{"compound": "adsorbed SiClI3 on Co/Si-terminated CoSi2(110)", "method": "rev-vdW-DF2", "remark": "this method missed its lab check", "adsorption energy E_ads (negative = bound) [eV]": -1.15, "formation energy w.r.t. HCl(g) + SiH4(g) + HI(g) + H2(g) [eV]": -3.90}
{"compound": "Ni(CH2CHCH2)2(ads) on (Al,Ni)-terminated NiAl(110) with CH3CH(CH2)CH3(ads) already present at 2.1 nm⁻²", "system": "in-plane cell area 0.94 nm²", "method": "rev-vdW-DF2", "remark": "this method missed its lab check on clean surfaces", "adsorption energy E_ads (negative = bound) [eV]": -0.91, "ΔE_ads relative to the clean surface (positive = weaker adsorption) [eV]": 0.05}
{"compound": "SiH2Cl2(ads) on (Co,Si)-terminated CoSi(100) with CH2CHCH2(ads) already present at 3.4 nm⁻²", "system": "in-plane cell area 1.17 nm²", "method": "RPBE//rev-vdW-DF2", "remark": "the same calculation in rev-vdW-DF2 missed its lab check on clean surfaces; the layer rearranges into a higher form than its reference, and a lower one may exist; an adsorbed state may be short-lived; it may split as it lands", "adsorption energy E_ads (negative = bound) [eV]": 0.72, "ΔE_ads relative to the clean surface (positive = weaker adsorption) [eV]": 1.44}
{"compound": "WOCl4(ads) on Si-terminated t-WSi2(112) with preadsorbed Si (14.5 nm⁻²)", "system": "in-plane cell area 1.24 nm²", "method": "optB88-vdW//rev-vdW-DF2", "remark": "the same calculation in rev-vdW-DF2 missed its lab check on clean surfaces; the surface itself rearranges; the layer rearranges into a lower form than its reference; the search may have missed a lower arrangement of the layer", "adsorption energy E_ads (negative = bound) [eV]": -1.93}
{"compound": "I(ads) on RhAl(110) with Al/Rh termination and 8.9 O(ads) per nm² already present", "system": "in-plane cell area 1.01 nm²", "method": "optB88-vdW//rev-vdW-DF2", "remark": "the same calculation in rev-vdW-DF2 missed its lab check on clean surfaces; the surface itself rearranges; may include a further rebuilding of the surface", "adsorption energy E_ads (negative = bound) [eV]": -2.47, "ΔE_ads relative to the clean surface (positive = weaker adsorption) [eV]": 0.60}
{"compound": "atomic I adsorbed on Ru(0001) precovered with 1.3 hfac per nm²", "system": "1.59 nm² cell, hfac: hexafluoroacetylacetonate", "method": "optB88-vdW//rev-vdW-DF2", "remark": "the same calculation in rev-vdW-DF2 missed its lab check on clean surfaces", "adsorption energy E_ads (negative = bound) [eV]": -3.66}
{"compound": "adsorbed SiH3Cl on a NiSi(111) surface terminated by nickel and silicon and already carrying 1.9 acetylacetonate ligands per square nanometer", "system": "1.54 nm² cell, acac: acetylacetonate", "method": "r²SCAN+rVV10//rev-vdW-DF2", "remark": "the same calculation in rev-vdW-DF2 missed its lab check on clean surfaces", "adsorption energy E_ads (negative = bound) [eV]": -0.49}
{"compound": "RhCl(PF3)2 adsorbed on Rh(111) precovered with 10.2 O per nm²", "system": "1.57 nm² cell", "method": "RPBE//rev-vdW-DF2", "remark": "the same calculation in rev-vdW-DF2 missed its lab check on clean surfaces", "adsorption energy E_ads (negative = bound) [eV]": -0.12}
{"compound": "CH3NH2 adsorbed on Al-terminated Ni2Al3(10-11)", "method": "RPBE//rev-vdW-DF2", "remark": "the same calculation in rev-vdW-DF2 missed its lab check", "adsorption energy E_ads (negative = bound) [eV]": -0.81, "formation energy relative to CH4(g), NH3(g) and H2(g) [eV]": 0.35}
{"compound": "CF4 on non-crystalline HfO2 with 6.7 F per nm²", "system": "coverage 0.84 × 10¹⁴ cm⁻², molecular state", "method": "r²SCAN+rVV10", "remark": "not checked against measurements; one small patch, and a learned potential made the glass; the surface is metastable, as it has a lower form", "adsorption energy (negative if bound) [eV]": -0.47}
{"compound": "CoCp(CO)2 adsorbed on a free monolayer of h-BN", "system": "coverage 0.74 per nm², intact", "method": "ωB97M-V//r²SCAN+rVV10", "remark": "not checked against measurements", "adsorption energy (negative if bound) [eV]": -0.58}
{"compound": "NH3 adsorbed on Ir(111) with an Cl precoverage of 7.8 nm⁻²", "system": "in-plane cell area 1.03 nm²", "method": "RPBE//rev-vdW-DF2", "remark": "the same calculation in rev-vdW-DF2 missed its lab check on clean surfaces; the layer rearranges into a higher form than its reference, and a lower one may exist; the search may have missed a lower arrangement of the layer", "adsorption energy E_ads (negative = bound) [eV]": -0.85, "ΔE_ads relative to the clean surface (positive = weaker adsorption) [eV]": -0.11}